Calculated properties

Calculations on a neutral Zr interstitial in Zr5Sn3N (P63/mcm) (36-atom cell) with r2SCAN yield a density of states N(E) averaged over approximately E_F ± 0.4 eV of 0.493 states/eV per atom.

With r²SCAN+SOC, we obtain for Y4ScSe7 (Cm) a density of states N(E) averaged over approximately E_F ± 0.4 eV of 0.221 states/eV per atom.

With r2SCAN, we obtain for a neutral V_{N} center (site 2 of 6) in Zr4Hf3CN6 (No. 1) (28-atom cell) a density of states N(E) averaged over approximately E_F ± 0.4 eV of 0.288 states/eV per atom.

Calculations on a neutral Pt vacancy (8-fold site) in Sc4Pt3Ga (R-3m) (32-atom cell) with r²SCAN+SOC yield a density of states N(E) averaged over approximately E_F ± 0.4 eV of 0.561 states/eV per atom.

With HSE12s, we obtain for a Cd_{Pd} center (site 2 of 3) in Sn2Pd3Mg2 (No. 160) (1 in 12) a density of states N(E) averaged over approximately E_F ± 0.4 eV of 0.320 states/eV per atom.

Calculations on Al3NiLu3Ge2 (No. 189) with r2SCAN yield a density of states N(E) averaged over approximately E_F ± 0.4 eV of 0.401 states/eV per atom.

Calculations on a Pb_{Ga} center in GaZr4Ge7 (No. 5) (1 in 4) with HSE06 yield a density of states N(E) averaged over approximately E_F ± 0.4 eV of 0.188 states/eV per atom.

With PBEsol, we obtain for Al4ZnAg3Sr2 (No. 115) a density of states N(E) averaged over approximately E_F ± 0.4 eV of 0.475 states/eV per atom.

Calculations on a neutral Pd vacancy (site 5 of 5) in ZrTiPd14 (P4/mmm) (32-atom cell) with PBEsol yield a density of states N(E) averaged over approximately E_F ± 0.4 eV of 0.944 states/eV per atom.

With PBEsol, we obtain for a Sb_{Mo} center (site 2 of 3) in Mo3TaSe6Te2 (No. 156) (1 in 9) a density of states N(E) averaged over approximately E_F ± 0.4 eV of 0.340 states/eV per atom and a maximum site-projected spin moment of 0.000 μB.

With r2SCAN, we obtain for Ti5Si2N3 (No. 71) a density of states N(E) averaged over approximately E_F ± 0.4 eV of 0.610 states/eV per atom and a highest Γ-point phonon frequency of the simulation cell of 681.0 1/cm.

With HSE06, we obtain for MoW2HfSi8 (No. 69) a density of states N(E) averaged over approximately E_F ± 0.4 eV of 0.227 states/eV per atom.

Calculations on Cu4IrNb (No. 216) with PBEsol yield a density of states N(E) averaged over approximately E_F ± 0.4 eV of 0.362 states/eV per atom.

With HSE06, we obtain for YMg2 (No. 141) a density of states N(E) averaged over approximately E_F ± 0.4 eV of 0.721 states/eV per atom.

Calculations on a neutral Pt_{Rh} center in PtRhGe (No. 216) (24-atom cell) with LDA yield a density of states N(E) averaged over approximately E_F ± 0.4 eV of 0.319 states/eV per atom.

With PBEsol, we obtain for an Al_{Cu} center (site 1 of 2) in luzonite Cu3AsS4 (1 in 12) a density of states N(E) averaged over approximately E_F ± 0.4 eV of 0.333 states/eV per atom.

Calculations on a Ge_{Al} center in AlPt3 (No. 221) (1 in 8) with HSE06 yield a density of states N(E) averaged over approximately E_F ± 0.4 eV of 0.468 states/eV per atom.

With vdW-DF2, we obtain for a C_{B} center in Ru6Hf2B (No. 225) (1 in 4) a density of states N(E) averaged over approximately E_F ± 0.4 eV of 1.191 states/eV per atom.

With r2SCAN, we obtain for MoPt2Si3 (Pmc21) a density of states N(E) averaged over approximately E_F ± 0.4 eV of 0.195 states/eV per atom.

With PBEsol, we obtain for Co2NiCuAl4 (P4mm) a density of states N(E) averaged over approximately E_F ± 0.4 eV of 0.400 states/eV per atom, a spin polarization ratio near the Fermi energy of 1.44 % and a maximum site-projected spin moment of 0.251 μB.

With r2SCAN, we obtain for Sn5InAu3Ni3 (No. 156) a density of states N(E) averaged over approximately E_F ± 0.4 eV of 0.423 states/eV per atom.

Calculations on a neutral Ag_{Co} center in AgCo4Se8 (No. 119) (26-atom cell) with r2SCAN yield a density of states N(E) averaged over approximately E_F ± 0.4 eV of 0.527 states/eV per atom.

Calculations on a neutral V_{Ca} center (site 2 of 2) in PtCaAs (No. 187) (36-atom cell) with PBEsol (remark: doubtful) yield a density of states N(E) averaged over approximately E_F ± 0.4 eV of 0.482 states/eV per atom.

Calculations on NbW2TiO8 (No. 65) with r2SCAN yield a density of states N(E) averaged over approximately E_F ± 0.4 eV of 0.391 states/eV per atom.